C [Fd-3m], Ge–vacancy pair (Ge_{C}–Vac_{C}), charge 0, spin 1, about D3d symmetry, nucleus: Ge with 6 C at 2.02 to 2.03 Å, part of the defect, 2.02 Å from the atom with the most spin
functional: HSE06
germanium-73 quadrupole coupling constant (QCC): -14.2 MHz
η: 0.00
Voronoi spin population of the atom: -0.023 electrons
net s-electron spin within the atom's projector augmented-wave sphere: -0.034 electrons
PAW-sphere p spin population of the atom: -0.086 electrons
integrated d spin density inside the atomic PAW sphere: 0.104 electrons

tetragonal GeO2, Au at the Ge position, charge 0, spin 1/2, about C2h symmetry, nucleus: Ge with 6 O at 1.86 to 1.91 Å, 3.47 Å from the atom with the most spin, mean of 4 alike
functional: r2SCAN on HSE06 geometries
germanium-73 quadrupole coupling constant (QCC): 18.4 MHz
Voronoi spin population of the atom: 0.001 electrons

β-Ga2O3 [C2/m], Ge-Mg pair (Ge_{Ga}–Mg_{Ga}), charge +1, spin 1/2, on the Ga site with 4 O at a mean 1.84 Å and the Ga site with 6 O at a mean 2.00 Å, about C1 symmetry, nucleus: Ge with 4 O at 1.73 to 1.77 Å, part of the defect, 3.71 Å from the atom with the most spin
functional: DD-PBE0 on HSE06 geometries
germanium-73 quadrupole coupling constant (QCC): 26.6 MHz
Voronoi spin population of the atom: 0.000 electrons